{"formula": "NaLaBiSb (sodium lanthanum bismuth antimonide)", "sg": "P4/nmm, #129", "xc": "r2SCAN+rVV10", "atomic volume [Å^3/atom]": 30.3}
{"formula": "BaZn₂Si₂ (barium zinc silicide)", "sg": "I4/mmm, #139", "xc": "r2SCAN", "300 K resistivity of 8-nm-wide square nanowires calculated with the r²SCAN functional [μΩ cm]": 53.0}